Simulation summary

## NiCo5Fe6 (Cmmm, orthorhombic), +1% biaxial strain parallel to (001)
DFT (r2SCAN) results
longest center-to-vertex distance in the Co coordination polyhedron: 2.474 Å
strain component in the direction normal to (001): -1.066 %

## RuCo4Si10 (Immm), +1.5% biaxial strain in the (001) plane
DFT (PBE) results
longest center-to-vertex distance in the Co coordination polyhedron: 2.350 Å
strain component in the direction normal to (001): -1.888 %

## CoNiGeSi (Pmn21)
DFT (PBE) results
longest center-to-vertex distance in the Co coordination polyhedron: 2.845 Å

## PtCo2Fe (Cm, monoclinic), [001] axis strained uniaxially by -1.5%
DFT (PBE) results
longest center-to-vertex distance in the Co coordination polyhedron: 2.750 Å
mean transverse strain ε_trans: 0.421 %

## Ti2CoNiSi2 (Amm2)
DFT (PBEsol) results
longest center-to-vertex distance in the Co coordination polyhedron: 2.904 Å

## Ni2CoFeB2 (Fmm2, orthorhombic)
DFT (PBEsol) results
longest center-to-vertex distance in the Co coordination polyhedron: 2.662 Å

## NiPtCoFe (Pmmm, orthorhombic), +2% biaxial strain parallel to (001)
DFT (PBE) results
longest center-to-vertex distance in the Co coordination polyhedron: 2.635 Å
strain component in the direction normal to (001): -1.937 %

## Co3NiSi4 (P21), +1.5% biaxial strain in the (100) plane
DFT (PBE) results
longest center-to-vertex distance in the Co coordination polyhedron: 2.809 Å
strain component in the direction normal to (100): -1.220 %

## Co3TaTi2 (Cm, monoclinic), [001] axis strained uniaxially by -2.4%
DFT (r2SCAN) results
longest center-to-vertex distance in the Co coordination polyhedron: 2.918 Å
mean transverse strain ε_trans: 1.053 %

## CoCuAl2 (Cmme), +3% biaxial strain in the (001) plane
DFT (PBE) results
longest center-to-vertex distance in the Co coordination polyhedron: 3.124 Å

## CoPt3Si4 (Pm), +1.5% biaxial strain in the (001) plane
DFT (r2SCAN) results
longest center-to-vertex distance in the Co coordination polyhedron: 2.879 Å
strain component in the direction normal to (001): -1.260 %

## MoCoGe2 (P21, monoclinic), [010] axis strained uniaxially by +1%
DFT (PBEsol) results
longest center-to-vertex distance in the Co coordination polyhedron: 3.035 Å
mean transverse strain ε_trans: -0.322 %

## TiTaNbCo9 (Amm2), +1% uniaxial strain along [100]
DFT (PBE) results
longest center-to-vertex distance in the Co coordination polyhedron: 2.584 Å
mean transverse strain ε_trans: -0.384 %

## Co2GeSi (P21, monoclinic), [001] axis strained uniaxially by -1.5%
DFT (PBE) results
longest center-to-vertex distance in the Co coordination polyhedron: 2.863 Å
mean transverse strain ε_trans: 0.432 %

## LaYCo4P4 (C2/m), -1% biaxial strain in the (001) plane
DFT (PBE) results
longest center-to-vertex distance in the Co coordination polyhedron: 2.315 Å
strain component in the direction normal to (001): 0.496 %

## Co3PtPd2O6 (C2/m, monoclinic), +1.5% biaxial strain parallel to (010)
DFT (PBEsol) results
longest center-to-vertex distance in the Co coordination polyhedron: 1.915 Å
strain component in the direction normal to (010): -1.265 %

## Co2RhRu (Cm, monoclinic), -2% biaxial strain parallel to (010)
DFT (PBE) results
longest center-to-vertex distance in the Co coordination polyhedron: 2.697 Å
strain component in the direction normal to (010): 1.805 %

## marcasite-type CoSb2, -2% biaxial strain parallel to (010)
DFT (PBEsol) results
longest center-to-vertex distance in the Co coordination polyhedron: 2.508 Å
strain component in the direction normal to (010): 0.871 %

## NiCo2FeB4 (Pm, monoclinic), [010] axis strained uniaxially by -1%
DFT (PBEsol) results
longest center-to-vertex distance in the Co coordination polyhedron: 2.137 Å
mean transverse strain ε_trans: 0.355 %

## CoRuMoNb (Pmmm, orthorhombic), -1% biaxial strain parallel to (100)
DFT (PBEsol) results
longest center-to-vertex distance in the Co coordination polyhedron: 2.721 Å
strain component in the direction normal to (100): 1.274 %

## Al8Cu3Co3Rh2 (Pmm2, orthorhombic)
DFT (PBEsol) results
longest center-to-vertex distance in the Co coordination polyhedron: 2.483 Å

## WMoCo2Al4 (Pmm2), +1% biaxial strain in the (001) plane
DFT (PBE) results
remark: not the ground state
longest center-to-vertex distance in the Co coordination polyhedron: 2.925 Å
strain component in the direction normal to (001): -1.001 %

## NiCoFe2B4 (Pm, monoclinic), -1.5% biaxial strain parallel to (100)
DFT (PBEsol) results
longest center-to-vertex distance in the Co coordination polyhedron: 2.154 Å
strain component in the direction normal to (100): 1.360 %

## CoIrSi2 (P21, monoclinic), +1.2% biaxial strain parallel to (001)
DFT (PBEsol) results
longest center-to-vertex distance in the Co coordination polyhedron: 2.905 Å
strain component in the direction normal to (001): -1.378 %

## Ni8CoFe3 (Pmmm, orthorhombic)
DFT (PBEsol) results
longest center-to-vertex distance in the Co coordination polyhedron: 2.470 Å

## CoFe4 (Fmmm, orthorhombic), [100] axis strained uniaxially by +1.5%
DFT (PBEsol) results
longest center-to-vertex distance in the Co coordination polyhedron: 2.423 Å
mean transverse strain ε_trans: -0.526 %

## CoFe3S2Se2 (Pm, monoclinic), [100] axis strained uniaxially by -3%
DFT (PBEsol) results
longest center-to-vertex distance in the Co coordination polyhedron: 2.535 Å
mean transverse strain ε_trans: 0.850 %

## Co4GeSi3 (P21, monoclinic), [010] axis strained uniaxially by +2.4%
DFT (r2SCAN) results
longest center-to-vertex distance in the Co coordination polyhedron: 2.437 Å
mean transverse strain ε_trans: -0.826 %

## Co6PdNi (Pm), -1.5% biaxial strain in the (001) plane
DFT (PBEsol) results
longest center-to-vertex distance in the Co coordination polyhedron: 2.581 Å
strain component in the direction normal to (001): 0.871 %

## MnFePtCo5 (Pmmm), -3.6% uniaxial strain along [001]
DFT (PBEsol) results
longest center-to-vertex distance in the Co coordination polyhedron: 2.640 Å
mean transverse strain ε_trans: 0.720 %

## NiPd2Co2Fe5 (Amm2, orthorhombic), [100] axis strained uniaxially by -2%
DFT (PBEsol) results
longest center-to-vertex distance in the Co coordination polyhedron: 2.874 Å
mean transverse strain ε_trans: 0.706 %

## CoFeB2 (Pmn21, orthorhombic), +0.75% biaxial strain parallel to (010)
DFT (PBEsol) results
longest center-to-vertex distance in the Co coordination polyhedron: 2.110 Å
strain component in the direction normal to (010): -0.908 %